At the r2SCAN meta-GGA level, tetragonal Ca2Pd5InAl2 (P4/mbm, no. 127) shows a plasma energy of 4.06 eV, a v_F,rms of 5.57 ×10⁵ m/s, a ρλ of 18.4 ×10⁻¹⁶ Ω m², an ω_p,min of 3.84 eV, a largest principal value of ω_p of 4.48 eV and a resistivity scaling figure of merit ρλ for the best axis of 16.2 ×10⁻¹⁶ Ω m². At the r2SCAN shifted to the HSE06 gap level, tetragonal SrTiN2 (P4/nmm, no. 129) shows a refractive index for 589 nm light polarised normal to the c axis of 2.95 and a refractive index along the c axis at 589 nm of 2.81. According to r2SCAN shifted to the HSE06 gap, monoclinic Ba2ErPuO6 (C2/m, no. 12) (remark: 4f levels left out) has a threshold energy for direct absorption of 1 per micrometer of 3.99 eV, a theoretical energy difference ΔE (absorption onset minus band gap) of 0.86 eV, a threshold energy for direct absorption of 10 per micrometer of 5.01 eV, a coefficient of direct absorption for 589 nm light of 0.00 per μm and a theoretical maximum power conversion efficiency of a 0.5 μm thick solar cell from direct absorption of 0.2 %. According to r2SCAN meta-GGA, monoclinic KAu3Si2 (C2/m, no. 12) has a real part ε_1 of the complex permittivity for 633 nm light of 7.1 and an optical dielectric constant (imaginary part, 633 nm) of 21. According to r2SCAN shifted to the HSE06 gap, tetragonal AgScCr2O8 (I-4m2, no. 119) has a refractive index for 589 nm light polarised normal to the c axis of 2.79 and a refractive index along the c axis at 589 nm of 2.87. According to r2SCAN+U+rVV10 shifted to the HSE06 gap, trigonal Ni3Si2O5(OH)4 (P31m, no. 157) has a refractive index for 589 nm light polarised normal to the c axis of 1.68 and a refractive index along the c axis at 589 nm of 1.69. According to r2SCAN meta-GGA, ZrTiNb14 (Cmmm) has a mean atomic volume of 18.2 Å3/atom. At the r2SCAN meta-GGA level, trigonal Rh2PdIn3 (P-3m1, no. 164) shows a real part ε_1 of the complex permittivity for 633 nm light of -1.7 and an optical dielectric constant (imaginary part, 633 nm) of 11.